Simulation summary

SrNiGe3 [I4mm], (100) surface, 4.3 Å film / r2SCAN+rVV10 / workfunction: 3.89 eV
In2Ga4AlSb7 (indium gallium aluminum antimonide) [Imm2], point defect v_{Sb}^{0} (next to 1 Al and 3 Ga), 28-atom cell, from the pure elements / DFT-r2SCAN / defect formation energy: 3.17 eV
Ni2AuSe3 (nickel gold selenide) [P-3m1] / r2SCAN+SOC / DOS near E_F (about ±0.4 eV): 0.342 states/eV per atom
AlGeS3 [P-31m] / M06-SX / calculated bandgap energy: 2.97 eV
intermetallic TiPdIn [P-62m] / DFT-r2SCAN / DOS near E_F (about ±0.2 eV): 0.374 states/eV per atom / spin polarisation near the Fermi level: 26.42 % / largest local magnetic moment (spin contribution): 0.577 Bohr magnetons
Sc3Ru2Ir [P4/mmm], (110) surface, 4.5 Å film / PET-OMAD-S (machine-learned potential) / E_surf: 1.96 J m-2
Heusler MnCu2In, point defect Re_{Mn}, 1 in 8 / DFT-r2SCAN (remark: doubtful) / total spin moment m_s of the cell: 29.11 Bohr magnetons
Rh2NiInB (rhodium nickel indium boride) [P2/m], point defect Se_{B}, 1 in 6 / optB88-vdW / DOS near E_F (about ±0.4 eV): 0.498 states/eV per atom
Ti2NbPd [P4/mmm], (110) surface, 9.0 Å film / DFT-r2SCAN / avg. NN distance r_NN: 2.683 Å / film thickness (nucleus to nucleus): 6.671 Å / shortest interatomic distance: 2.637 Å
delta-Al3Ni2, point defect Co_{Ni}, 1 in 18 / DFT-PBEsol / energy of substitution: 0.29 eV
Mg2Ge2PAs3 [C2], In substituting for Ge, 1 in 8 / r2SCAN+D3(BJ)-ATM+SOC (remark: doubtful: it includes the strain energy of another functional's geometry) / energy of substitution: 0.44 eV
intermetallic TiTaAl, film, in (10-10) orientation,, about 8 Å thick, with Cd for the outermost Al / DFT-PBEsol / avg. NN distance r_NN: 2.626 Å / out-of-plane distance between the outermost atoms: 6.984 Å / distance from a substituent to the closest unsubstituted atom of the slab: 2.725 Å